r²SCAN-D4//ωB97X-D3(BJ) run on gas-phase dissociative ionization e⁻ + BH3(NMe3) → BH2(NMe3) + H⁺ + 2 e⁻ (remark: not checked against measurements) finished: thermochemical threshold energy at 0 K = 17.72 eV
PBE0-D3(BJ)//ωB97X-D3(BJ) run on the gas-phase ion-pair formation e⁻ + TiCpF2 → TiCpF⁺ + F⁻ + e⁻ (remark: not checked against measurements) finished: thermochemical threshold energy at 0 K = 9.20 eV
PBEsol + Landauer transport run on interstitial C at the asymmetric 53° grain boundary (12 -10 -2 3)/(-4 -6 10 13) in hcp Ru, site ranked 104 of 123 from the most stable by a learned potential, 0.77 solute atoms per nm² (remark: the same calculation in r2SCAN missed its lab check on pure metals' clean boundaries) finished: specific resistance added to the clean boundary's = -0.017 fΩ m², specific resistance = 0.770 fΩ m², mean electron reflection probability (incident from the (12 -10 -2 3) grain) = 51.2 %, mean electron reflection probability (incident from the (-4 -6 10 13) grain) = 58.5 %, Landauer conductance per area = 0.7124 ×10¹⁵ S/m²
HSE06 on r²SCAN geometries run on reduced-density amorphous InGaZnO4 (ρ = 5.53 g cm⁻³), In atom (bonded to 5 O; 3.28 Å from the defect) at an O vacancy holding two H (charge 0; as two H on metals; the missing O was bonded to 3 In and 1 Ga; nearest metals Ga at 1.9 Å, In at 2.3 Å, In at 2.4 Å, In at 2.8 Å and In at 3.6 Å) (remark: such values missed their lab check, which had only other elements; a learned potential made the glass; includes a lasting rearrangement of the glass) finished: quadrupole coupling C_Q of ¹¹⁵In = 178 MHz
r²SCAN run on an O vacancy with added F near the interface of amorphous Al2O3 on amorphous InGaZn4O7, 6.4 Å into the amorphous InGaZn4O7 from interface 1 (remark: one site in one model; not checked against measurements) finished: binding energy (positive if bound) relative to a free F atom (charge +1 before and after) = 5.77 eV, binding energy (positive if bound) relative to a free F atom (Fermi level at the CBM of amorphous InGaZn4O7) = 5.42 eV
rev-vdW-DF2 run on surface reaction CHCHCHCCH_ads → CHCCH_ads + C2H2_ads on TaSi2(10-12), Si termination (remark: not checked against measurements; the surface itself rearranges) finished: reaction energy (each species adsorbed separately) = -0.31 eV
transition-state theory on rev-vdW-DF2//r²SCAN+rVV10 run on amorphous SiO2 with 4.1 OH per nm², etch step (*O)3SiCl + HCl(g) → (*O)2SiCl2 + *OH (HCl breaking the Si-O back bond), at the Si that starts bonded to O at 1.61, O at 1.62, O at 1.64 and Cl at 2.04 Å, whose 1.64 Å bond breaks, 1.45 nm² cell (remark: r2SCAN+rVV10 missed its lab check on barriers; one patch of a glass that a learned potential made; one site of one small amorphous model; the reference surface relaxed to a lower form; the surface is metastable, as it has a lower form) finished: log10 of the rate of crossing the barrier in s⁻¹ (from the gas at 1 Torr, per free site, 25 °C) = -12.6, log10 of the rate of crossing the barrier in s⁻¹ (from the gas at 1 Torr, per free site, 250 °C) = -6.3, log10 of the rate of crossing the barrier in s⁻¹ (from the gas at 1 Torr, per free site, 600 °C) = -2.9, log10 of the rate constant of crossing the barrier in s⁻¹ (from the adsorbed state, 25 °C) = -9.5, log10 of the rate constant of crossing the barrier in s⁻¹ (from the adsorbed state, 250 °C) = -0.4, log10 of the rate constant of crossing the barrier in s⁻¹ (from the adsorbed state, 600 °C) = 4.4
r²SCAN + Landauer transport run on the Σ33 (554)[1-10] symmetric tilt grain boundary in fcc Cu (remark: this method missed its lab check) finished: specific resistance = 0.113 fΩ m², mean electron reflection probability = 11.2 %, Landauer conductance per area = 0.9906 ×10¹⁵ S/m²
PBEsol at r²SCAN's lattice run on wurtzite gallium nitride (#186), Sc(Ga)–H(i), charge -1, Cs symmetry, local vibrational mode: the 3rd highest of 4 finished: harmonic wavenumber = 1148 cm-1
LAK on r²SCAN geometries run on amorphous In-Ga-Zn oxide (In:Ga:Zn = 2:1:2), O atom (bonded to 1 In, 1 Ga and 2 Zn; to 1 Ga and 2 Zn without the defect; 2.64 Å from the defect) at interstitial H (charge -1; as H on metal; nearest metals Zn at 1.8 Å, In at 1.8 Å, Zn at 3.0 Å, Ga at 3.0 Å and In at 3.0 Å) (remark: such values missed their lab check; a learned potential made the glass; usually not the lowest form at this charge; includes a lasting rearrangement of the glass; the sign means little, as η is near 1) finished: quadrupole coupling C_Q of ¹⁷O = 3.73 MHz
rev-vdW-DF2 run on In in place of one Rh atom 0.5 Å below the Si-terminated MnP-type RhSi(011) surface, axes b < a < c, In relaxes off the site (remark: this method missed its lab check on pure metals) finished: substitution energy (In taken from gaseous InH3 minus 3/2 H2, Rh returned to solid Rh) = -0.89 eV
r²SCAN+rVV10 run on antipolar orthorhombic (Pbca) ZrO2 with Ca on 3.12% of the cation sites and compensating vacancies on 1.56% of the O sites, clamped to the polar phase's (001) plane at +1% biaxial strain, in its own lowest orientation, one quasi-random Zr31CaO63 cell (remark: not checked against measurements) finished: theoretical band gap (counting any defect levels) = 4.11 eV